Task: estimate the SOGGA result for the IrGe (100) surface in #62 (8.3 Å film) (remark: doubtful: it includes the strain energy of another functional's geometry).
Answer: surface energy σ 2.50 J/m^2

Task: estimate the HSE03 result for the PtNi₄Cu₄ (100) surface in #139 (7.6 Å film) (remark: doubtful: it includes the strain energy of another functional's geometry).
Answer: surface energy σ 0.86 J/m^2

Task: estimate the MACE-MPA-0 (machine-learned potential) result for the (100) surface of MgNb2S4 in Pnnm (11.5 Å film).
Answer: surface energy σ 1.23 J/m^2

Task: estimate the DFT (PBEsol) result for the In₃NSb₂ (100) surface in #119 (6.3 Å film).
Answer: surface energy σ 0.43 J/m^2

Q: What does DFT (PBEsol) give for the Mg₆Ga₂N (111) surface in #225 (14.9 Å film)?
A: The surface energy σ is 0.78 J/m^2.

Task: estimate the r2SCAN+D4 result for the Ag₂Cu₇ (001) surface in #71 (12.5 Å film).
Answer: surface energy σ 1.29 J/m^2

Task: estimate the EAM (force field) result for the Zr₃Au (110) surface in #123 (11.3 Å film).
Answer: surface energy σ 1.26 J/m^2

Q: What does hybrid DFT (HSE06) give for the Mo₃N₂ (101̄1) surface in #167 (4.2 Å film) (remark: doubtful: it includes the strain energy of another functional's geometry)?
A: The surface energy σ is 2.09 J/m^2.

Task: estimate the DFT (PBEsol) result for the Ca₂Ni₂GaC (100) surface in #71 (8.0 Å film).
Answer: surface energy σ 1.45 J/m^2

Q: What does DFT (r2SCAN) give for the ordered Mg₀.₄Cd₀.₆S₀.₄Se₀.₆ (010) surface in #8 (8.4 Å film)?
A: The surface energy σ is 0.46 J/m^2.

Q: What does hybrid DFT (HSE06) give for the (100) surface of BaPdO3 in C2/m (9.7 Å film)?
A: The surface energy σ is 0.42 J/m^2.

Q: What does hybrid DFT (HSE06) give for the Mn₄ZnGaC₂ (112̄0) surface in #187 (5.7 Å film) (remark: doubtful: it includes the strain energy of another functional's geometry)?
A: The surface energy σ is 1.87 J/m^2.

Task: estimate the DFT (r2SCAN) result for the TmCo₂B₂C (100) surface in #139 (3.5 Å film) (remark: doubtful).
Answer: surface energy σ 2.26 J/m^2

Task: estimate the PET-MAD-S 1.6 (machine-learned potential) result for the (110) surface of MgHfPt2Sb2 in I-42d (6.7 Å film).
Answer: surface energy σ 1.26 J/m^2

Q: What does SevenNet-l3i5 (machine-learned potential) give for the Pd₈CuIn₂ (100) surface in #12 (20.0 Å film)?
A: The surface energy σ is 1.25 J/m^2.

Task: estimate the PET-MAD-S 1.6 (machine-learned potential) result for the ordered HgS₀.₅Te₀.₅ (110) surface in #122 (6.6 Å film).
Answer: surface energy σ 0.22 J/m^2

Task: estimate the DFT (LDA) result for the MoNi₃ (101̄0) surface in #194 (13.0 Å film) (remark: doubtful: it includes the strain energy of another functional's geometry).
Answer: surface energy σ 2.82 J/m^2

Task: estimate the SevenNet-0 (machine-learned potential) result for the Sr₃PdP₄ (100) surface in #71 (11.5 Å film).
Answer: surface energy σ 0.75 J/m^2

Task: estimate the SevenNet-l3i5 (machine-learned potential) result for the tetragonal PdF₂ (001) surface (8.7 Å film).
Answer: surface energy σ 0.49 J/m^2

Q: What does SevenNet-0 (machine-learned potential) give for the (101) surface of SrZn2P2 in I4/mmm (11.2 Å film)?
A: The surface energy σ is 0.46 J/m^2.

Task: estimate the PET-MAD-S 1.6 (machine-learned potential) result for the CaTaIr (100) surface in #129 (6.7 Å film).
Answer: surface energy σ 1.70 J/m^2

Q: What does DFT (PBEsol) give for the VB (001) surface in #62 (6.4 Å film)?
A: The surface energy σ is 4.42 J/m^2.

Task: estimate the hybrid DFT (HSE06) result for the Ca₂CuO₂Cl₂ (100) surface in #139 (9.6 Å film) (remark: doubtful: it includes the strain energy of another functional's geometry).
Answer: surface energy σ 0.84 J/m^2

Task: estimate the HSE12 result for the (010) surface of TiCoAl4 in Amm2 (3.9 Å film) (remark: doubtful: it includes the strain energy of another functional's geometry).
Answer: surface energy σ 1.62 J/m^2